With AFQMC on cohesion (with the RPA's size correction), we obtain for CuGaSeS [I212121] a cohesive energy from auxiliary-field quantum Monte Carlo of 3.727 eV per atom and a fraction of the cohesive energy due to electron correlation of 46 %.

Calculations on Ba6Y2Ga4O15 [P2/c] with HSE06 hybrid DFT yield a computed bandgap energy of 5.3 eV.

Calculations on BaBe₃O₄ [P6̄2c] with r2SCAN meta-GGA yield a bulk modulus B of 144 GPa.

Calculations on monoclinic aluminium niobate [C2/m] with G0W0 from r²SCAN, before the exciton yield a computed QP gap E_g (G₀W₀, no e–h interaction) of 5.93 eV.

With r²SCAN+U, we obtain for Mg₂VO₃ [P3̄m1] a bulk modulus B of 172 GPa.

Calculations on C15 LaRh₂ [Fd3̄m] with r2SCAN meta-GGA yield a heat of formation of -0.7 eV per atom.

With r²SCAN+DMFT at 600 K with a fixed double counting, paramagnetic, we obtain for TiIrZn [Pnma] (double counting: fixed, bands: r2scan, kelvin: 600) a band gap of the paramagnetic state from DMFT of 0.0 eV, a DFT+DMFT mass enhancement factor of 1.10, a DMFT electronic specific heat coefficient per formula unit of 3.5 mJ/(mol K²), a long-time local moment from DMFT of 0.10 Bohr magnetons and a DMFT instantaneous local magnetic moment of 1.573 Bohr magnetons.

Calculations on SrCoSbO5 [P21/c] with r2SCAN meta-GGA yield a volume of 13 Å^3/atom.